Computed values

[DFT (r2SCAN)] copper cadmium tin sulphide [P3̄m1], at 5 GPa (remark: doubtful): electronic density of states at the Fermi level N(EF) = 0.540 states/eV per atom
[DFT (PBE)] CuPbAlAs₂ [Pmmm] (remark: doubtful): electronic density of states at the Fermi level N(EF) = 0.310 states/eV per atom
[DFT (r2SCAN)] Pt₃Cd₄ [C2/m]: electronic density of states at the Fermi level N(EF) = 0.372 states/eV per atom
[DFT (PBE)] dhcp gold: electronic density of states at the Fermi level N(EF) = 0.292 states/eV per atom
[DFT (PBE)] zirconium(IV) carbide [P6₃/mmc], at 10 GPa: electronic density of states at the Fermi level N(EF) = 0.140 states/eV per atom
[DFT (PBEsol)] Cu5As [R32]: electronic density of states at the Fermi level N(EF) = 0.336 states/eV per atom
[DFT (LDA)] LaCo₂As₂ [I4/mmm], +3% biaxial strain in the (001) plane, other dimensions held: electronic density of states at the Fermi level N(EF) = 0.652 states/eV per atom, spin polarization around the Fermi energy = -13.14 %, largest local spin magnetic moment μ_spin = 0.754 Bohr magnetons, average in-plane stress (tensile positive) = 8.340 GPa
[PW91] B1 indium mononitride, +1.5% shear strain between [110] and [001]: electronic density of states at the Fermi level N(EF) = 0.012 states/eV per atom, total energy per atom referenced to zero strain = 1.056 meV atom⁻¹, shear stress = 1.745 GPa
[r2SCAN+rVV10] TaNbP2 [P-6m2], at 3 GPa: electronic density of states at the Fermi level N(EF) = 0.620 states/eV per atom, mean carrier speed at the Fermi energy = 3.438 10⁵ m/s
[PBE+rVV10L] FeNbSe4 [Cm]: electronic density of states at the Fermi level N(EF) = 0.330 states/eV per atom
[DFT (LDA)] δ-tantalum(III) nitride [Fm3̄m]: electronic density of states at the Fermi level N(EF) = 0.348 states/eV per atom, mean carrier speed at the Fermi energy = 10.77 10⁵ m/s
[PW91] Sn2CGe [R3m]: electronic density of states at the Fermi level N(EF) = 0.172 states/eV per atom, mean carrier speed at the Fermi energy = 6.542 10⁵ m/s
[DFT (PBEsol)] TlBPAs [R3m]: electronic density of states at the Fermi level N(EF) = 0.162 states/eV per atom, mean carrier speed at the Fermi energy = 5.914 10⁵ m/s
[DFT (PBEsol)] WGeSi [I4mm]: electronic density of states at the Fermi level N(EF) = 0.145 states/eV per atom
[DFT (PBE)] PdPtGeSi [Pm], -4.5% biaxial strain in the (100) plane, other dimensions held: electronic density of states at the Fermi level N(EF) = 0.239 states/eV per atom, total energy per atom referenced to zero strain = 75.14 meV atom⁻¹, average in-plane stress (tensile positive) = -19.05 GPa
[LAK] Pd2AuAg [C2/m]: electronic density of states at the Fermi level N(EF) = 0.503 states/eV per atom, mean carrier speed at the Fermi energy = 5.508 10⁵ m/s